Simulation summary

| Crystal | Space group | Case | Theory | Remark | Result |
|---|---|---|---|---|---|
| RhTe₅ | Cmmm | at 1.5 GPa | rVV10 | - | volume 29.2 Å³/atom |
| AuBiOSe | P4/nmm | - | DFT (LDA) | without LO-TO splitting | top optical phonon 421 cm-1 |
| Mn2P | P4/nmm | - | DFT-HSE06 | not the ground state; doubtful | shear modulus (Hill average) 49.09 GPa; Young's modulus (Hill average) 119.8 GPa; elastic constant C11 118.8 GPa; elastic constant C12 35.76 GPa; elastic constant C13 42.00 GPa; elastic constant C33 177.9 GPa |
| La₂Au₂S₅O | P1 | - | DFT-PBEsol | - | longitudinal speed of sound in a polycrystal 3.658 km/s; transverse speed of sound in a polycrystal 1.644 km/s; elastic Debye temperature 197.2 K |
| NiAu2Ga | Pmmm | - | DFT-PBEsol | - | volume 14.9 Å³/atom |
| CsSrCO₃F | P6̄m2 | - | HSE06+BSE | - | binding energy of the lowest direct exciton 1.904 eV; refractive index at 589 nm with excitons 1.690 |
| Ti₂CuPdAl₂ | C2/m | - | DFT-PBEsol | without LO-TO splitting | top optical phonon 490 cm-1 |
| Ga₅N₃Sb₂ | R3m | - | DFT-HSE06 | - | theoretical band gap 0.00 eV |